{"compound": "the reaction acac* + NH3* → Hacac* + NH2* on Mo(111)", "system": "Hacac: acetylacetone (enol), acac: acetylacetonate", "method": "harmonic transition-state theory on RPBE//rev-vdW-DF2", "log10(kf/s⁻¹) at 200 °C, per site at unit coverages": 0.3, "log10(kf/s⁻¹) at 300 °C, per site at unit coverages": 2.3, "log10(kf/s⁻¹) at 400 °C, per site at unit coverages": 3.7, "300 °C reverse rate constant per site at unit coverages, log10(k/s⁻¹)": 7.6}